Computed values

A (100)-oriented surface of B1 BaO was studied in r²SCAN (remark: on (100), N next to Ba, H to O), where its dissociative chemisorption energy of NH3 with fragments on neighbouring sites at the r²SCAN level equals -0.48 eV.
A (10-10)-oriented surface of strontium ytterbium arsenide (Sr3Yb2As3) in P6_3/mcm, No. 193 was studied in r²SCAN (remark: on the Sr side of (10−10), next to Sr and Yb), where its dissociative chemisorption energy of NH3 with fragments on neighbouring sites at the r²SCAN level equals -3.36 eV.
A (10-14)-oriented surface of calcium tantalum nitride (CaTaN2) in R-3m, No. 166 was studied in r²SCAN (remark: on (10−14), N next to Ca, H to N), where its dissociative chemisorption energy of NH3 with fragments on neighbouring sites at the r²SCAN level equals -0.66 eV.
Within r²SCAN, a (0001)-oriented surface of CaHf4CN4 in R-3m, No. 166 (remark: on (0001), N next to Ca, H to N) is found to have a dissociative chemisorption energy of NH3 with fragments on neighbouring sites at the r²SCAN level of -0.50 eV.
Within r²SCAN, a (-121)-oriented surface of La5NSe4 in P-1, No. 2 (remark: on (−121), N next to La, H to N) is found to have a dissociative chemisorption energy of NH3 with fragments on neighbouring sites at the r²SCAN level of -1.36 eV.
A (10-1)-oriented surface of Ca2HgGa intermetallic in P2_1/m, No. 11 was studied in r²SCAN (remark: on (10−1), next to Ca), where its dissociative chemisorption energy of NH3 with fragments on neighbouring sites at the r²SCAN level equals -1.34 eV.
The (111) surface of LaCuGeN in P4/nmm was studied in r²SCAN (remark: on (111), nearest to La and N), where its dissociative chemisorption energy of NH3 with fragments on neighbouring sites at the r²SCAN level equals -0.44 eV.
A (10-11)-oriented surface of MgHfBi2 intermetallic in P-3m1, No. 164 was studied in r²SCAN (remark: on (10−11), N next to Hf and Mg, H to Hf), where its dissociative chemisorption energy of NH3 with fragments on neighbouring sites at the r²SCAN level equals -1.03 eV.
Within r²SCAN, a (101)-oriented surface of titanium nickel silicide (TiNi14Si) in P4/mmm, No. 123 (remark: on the TiNi7 side of (101), N next to Ti, H to Ni) is found to have a dissociative chemisorption energy of NH3 with fragments on neighbouring sites at the r²SCAN level of -1.51 eV.
A (011)-oriented surface of CaMg6Cu6 intermetallic in Immm, No. 71 was studied in r²SCAN (remark: on the CaCu2 side of (011), nearest to Cu), where its dissociative chemisorption energy of NH3 with fragments on neighbouring sites at the r²SCAN level equals -0.99 eV.
Within r²SCAN, the (021) surface of UZr3C4 in Cmmm (remark: on (021), N next to U, H to C) is found to have a dissociative chemisorption energy of NH3 with fragments on neighbouring sites at the r²SCAN level of -0.87 eV.
The (10-10) surface of YNi4In in P63mc was studied in r²SCAN (remark: on (10−10), next to Ni and Y), where its dissociative chemisorption energy of NH3 with fragments on neighbouring sites at the r²SCAN level equals -1.96 eV.
Within r²SCAN, a (0001)-oriented surface of SrZr4CN4 in R-3m, No. 166 (remark: on (0001), N next to Sr, H to N) is found to have a dissociative chemisorption energy of NH3 with fragments on neighbouring sites at the r²SCAN level of -1.21 eV.